According to Boltzmann equation in PET-MAD, on a structure that the potential relaxed and DFT didn't, YIn5N6 (space group P31m) (temperature: 300, grain: 50) has an isotropic average of the lattice thermal conductivity κl at 300 K from MLP-based BTE calculations of 47.83 W/m-K, a BTE-calculated κ_latt in the direction of easiest heat flow at 300 K (ML interatomic potential) of 50.01 W/m-K, a lowest principal lattice thermal conductivity (LTC) at 300 K from a phonon BTE calculation with a machine learning potential (MLP) of 46.75 W/m-K, a ratio of maximum to minimum directional lattice thermal conductivity at 300 K from the Boltzmann transport equation with a machine learning interatomic potential of 1.07, an average isotopically pure lattice thermal conductivity at 300 K (BTE, machine-learning potential) of 48.08 W/m-K and an average phonon linewidth as a percentage of frequency at 300 K from a BTE calculation with a machine learning potential (MLP) of 0.30 %.
At the Boltzmann equation in PET-MAD, on a structure that the potential relaxed and DFT didn't level, Y2RhIrTe2 (space group I-42d) (temperature: 300) shows an isotropic average of the lattice thermal conductivity κl at 300 K from MLP-based BTE calculations of 2.55 W/m-K, a BTE-calculated κ_latt in the direction of easiest heat flow at 300 K (ML interatomic potential) of 2.60 W/m-K, a lowest principal lattice thermal conductivity (LTC) at 300 K from a phonon BTE calculation with a machine learning potential (MLP) of 2.46 W/m-K, a ratio of maximum to minimum directional lattice thermal conductivity at 300 K from the Boltzmann transport equation with a machine learning interatomic potential of 1.06, an average isotopically pure lattice thermal conductivity at 300 K (BTE, machine-learning potential) of 2.56 W/m-K and an average phonon linewidth as a percentage of frequency at 300 K from a BTE calculation with a machine learning potential (MLP) of 1.63 %.
At the Boltzmann equation in PET-MAD, on a structure that the potential relaxed and DFT didn't level, LaO6Y3 (space group Ia-3) (temperature: 300) shows an isotropic average of the lattice thermal conductivity κl at 300 K from MLP-based BTE calculations of 6.82 W/m-K, a BTE-calculated κ_latt in the direction of easiest heat flow at 300 K (ML interatomic potential) of 6.82 W/m-K, a lowest principal lattice thermal conductivity (LTC) at 300 K from a phonon BTE calculation with a machine learning potential (MLP) of 6.82 W/m-K, a ratio of maximum to minimum directional lattice thermal conductivity at 300 K from the Boltzmann transport equation with a machine learning interatomic potential of 1.00, an average isotopically pure lattice thermal conductivity at 300 K (BTE, machine-learning potential) of 6.83 W/m-K and an average phonon linewidth as a percentage of frequency at 300 K from a BTE calculation with a machine learning potential (MLP) of 1.78 %.
According to Boltzmann equation in PET-MAD, on a structure that the potential relaxed and DFT didn't, MgN2Zr (space group R-3m) (temperature: 300) has an isotropic average of the lattice thermal conductivity κl at 300 K from MLP-based BTE calculations of 16.11 W/m-K, a BTE-calculated κ_latt in the direction of easiest heat flow at 300 K (ML interatomic potential) of 18.47 W/m-K, a lowest principal lattice thermal conductivity (LTC) at 300 K from a phonon BTE calculation with a machine learning potential (MLP) of 11.39 W/m-K, a ratio of maximum to minimum directional lattice thermal conductivity at 300 K from the Boltzmann transport equation with a machine learning interatomic potential of 1.62, an average isotopically pure lattice thermal conductivity at 300 K (BTE, machine-learning potential) of 16.67 W/m-K and an average phonon linewidth as a percentage of frequency at 300 K from a BTE calculation with a machine learning potential (MLP) of 1.89 %.
At the Boltzmann equation in PET-MAD, on a structure that the potential relaxed and DFT didn't level, AsBeHSr (space group P4/nmm) (temperature: 300, grain: 50) shows an isotropic average of the lattice thermal conductivity κl at 300 K from MLP-based BTE calculations of 11.78 W/m-K, a BTE-calculated κ_latt in the direction of easiest heat flow at 300 K (ML interatomic potential) of 14.78 W/m-K, a lowest principal lattice thermal conductivity (LTC) at 300 K from a phonon BTE calculation with a machine learning potential (MLP) of 5.78 W/m-K, a ratio of maximum to minimum directional lattice thermal conductivity at 300 K from the Boltzmann transport equation with a machine learning interatomic potential of 2.56, an average isotopically pure lattice thermal conductivity at 300 K (BTE, machine-learning potential) of 11.87 W/m-K and an average phonon linewidth as a percentage of frequency at 300 K from a BTE calculation with a machine learning potential (MLP) of 1.36 %.
In the lab, Cu2O (Pn-3m) shows a thermal conductivity of 5.58 W/(m K) (cuprite, 299 K). At the Boltzmann equation in PET-MAD, on a structure that the potential relaxed and DFT didn't level, Cu2O (space group Pn-3m) (temperature: 300) shows an isotropic average of the lattice thermal conductivity κl at 300 K from MLP-based BTE calculations of 4.17 W/m-K, a BTE-calculated κ_latt in the direction of easiest heat flow at 300 K (ML interatomic potential) of 4.17 W/m-K, a lowest principal lattice thermal conductivity (LTC) at 300 K from a phonon BTE calculation with a machine learning potential (MLP) of 4.17 W/m-K, a ratio of maximum to minimum directional lattice thermal conductivity at 300 K from the Boltzmann transport equation with a machine learning interatomic potential of 1.00, an average isotopically pure lattice thermal conductivity at 300 K (BTE, machine-learning potential) of 4.23 W/m-K and an average phonon linewidth as a percentage of frequency at 300 K from a BTE calculation with a machine learning potential (MLP) of 3.96 %.
At the Boltzmann equation in PET-MAD, on a structure that the potential relaxed and DFT didn't level, CaPdO2 (space group C2/m) (temperature: 300) shows an isotropic average of the lattice thermal conductivity κl at 300 K from MLP-based BTE calculations of 22.11 W/m-K, a BTE-calculated κ_latt in the direction of easiest heat flow at 300 K (ML interatomic potential) of 37.33 W/m-K, a lowest principal lattice thermal conductivity (LTC) at 300 K from a phonon BTE calculation with a machine learning potential (MLP) of 10.23 W/m-K, a ratio of maximum to minimum directional lattice thermal conductivity at 300 K from the Boltzmann transport equation with a machine learning interatomic potential of 3.65, an average isotopically pure lattice thermal conductivity at 300 K (BTE, machine-learning potential) of 22.91 W/m-K and an average phonon linewidth as a percentage of frequency at 300 K from a BTE calculation with a machine learning potential (MLP) of 1.29 %.
According to Boltzmann equation in PET-OMat, on a structure that the potential relaxed and DFT didn't, Mn2Mo3O8 (space group P63mc) (temperature: 300) has an isotropic average of the lattice thermal conductivity κl at 300 K from MLP-based BTE calculations of 6.33 W/m-K, a BTE-calculated κ_latt in the direction of easiest heat flow at 300 K (ML interatomic potential) of 7.63 W/m-K, a lowest principal lattice thermal conductivity (LTC) at 300 K from a phonon BTE calculation with a machine learning potential (MLP) of 3.74 W/m-K, a ratio of maximum to minimum directional lattice thermal conductivity at 300 K from the Boltzmann transport equation with a machine learning interatomic potential of 2.04, an average isotopically pure lattice thermal conductivity at 300 K (BTE, machine-learning potential) of 6.42 W/m-K and an average phonon linewidth as a percentage of frequency at 300 K from a BTE calculation with a machine learning potential (MLP) of 1.72 %.
At the Boltzmann equation in PET-MAD, on a structure that the potential relaxed and DFT didn't level, magnesium selenide (MgSe) (space group Fm-3m) (temperature: 300) shows an isotropic average of the lattice thermal conductivity κl at 300 K from MLP-based BTE calculations of 10.34 W/m-K, a BTE-calculated κ_latt in the direction of easiest heat flow at 300 K (ML interatomic potential) of 10.34 W/m-K, a lowest principal lattice thermal conductivity (LTC) at 300 K from a phonon BTE calculation with a machine learning potential (MLP) of 10.34 W/m-K, a ratio of maximum to minimum directional lattice thermal conductivity at 300 K from the Boltzmann transport equation with a machine learning interatomic potential of 1.00, an average isotopically pure lattice thermal conductivity at 300 K (BTE, machine-learning potential) of 10.64 W/m-K and an average phonon linewidth as a percentage of frequency at 300 K from a BTE calculation with a machine learning potential (MLP) of 3.30 %.
When CuGe2P3 (phase not stated) is measured, the thermal conductivity is 3.76 W/(m K) (300 K). According to Boltzmann equation in PET-MAD, on a structure that the potential relaxed and DFT didn't, CuGe2P3 (space group Imm2) (temperature: 300) has an isotropic average of the lattice thermal conductivity κl at 300 K from MLP-based BTE calculations of 25.74 W/m-K, a BTE-calculated κ_latt in the direction of easiest heat flow at 300 K (ML interatomic potential) of 26.28 W/m-K, a lowest principal lattice thermal conductivity (LTC) at 300 K from a phonon BTE calculation with a machine learning potential (MLP) of 25.15 W/m-K, a ratio of maximum to minimum directional lattice thermal conductivity at 300 K from the Boltzmann transport equation with a machine learning interatomic potential of 1.04, an average isotopically pure lattice thermal conductivity at 300 K (BTE, machine-learning potential) of 27.12 W/m-K and an average phonon linewidth as a percentage of frequency at 300 K from a BTE calculation with a machine learning potential (MLP) of 1.01 %.
According to Boltzmann equation in PET-MAD, on a structure that the potential relaxed and DFT didn't, Cu2Mo9Te11Tl2 (space group C2/c) (temperature: 300) has an isotropic average of the lattice thermal conductivity κl at 300 K from MLP-based BTE calculations of 0.69 W/m-K, a BTE-calculated κ_latt in the direction of easiest heat flow at 300 K (ML interatomic potential) of 0.82 W/m-K, a lowest principal lattice thermal conductivity (LTC) at 300 K from a phonon BTE calculation with a machine learning potential (MLP) of 0.57 W/m-K, a ratio of maximum to minimum directional lattice thermal conductivity at 300 K from the Boltzmann transport equation with a machine learning interatomic potential of 1.44, an average isotopically pure lattice thermal conductivity at 300 K (BTE, machine-learning potential) of 0.69 W/m-K and an average phonon linewidth as a percentage of frequency at 300 K from a BTE calculation with a machine learning potential (MLP) of 2.23 %.
According to Boltzmann equation in PET-MAD, on a structure that the potential relaxed and DFT didn't, CoGe2NaO6 (space group P-31m) (temperature: 300) has an isotropic average of the lattice thermal conductivity κl at 300 K from MLP-based BTE calculations of 14.69 W/m-K, a BTE-calculated κ_latt in the direction of easiest heat flow at 300 K (ML interatomic potential) of 21.10 W/m-K, a lowest principal lattice thermal conductivity (LTC) at 300 K from a phonon BTE calculation with a machine learning potential (MLP) of 1.88 W/m-K, a ratio of maximum to minimum directional lattice thermal conductivity at 300 K from the Boltzmann transport equation with a machine learning interatomic potential of 11.25, an average isotopically pure lattice thermal conductivity at 300 K (BTE, machine-learning potential) of 14.98 W/m-K and an average phonon linewidth as a percentage of frequency at 300 K from a BTE calculation with a machine learning potential (MLP) of 1.39 %.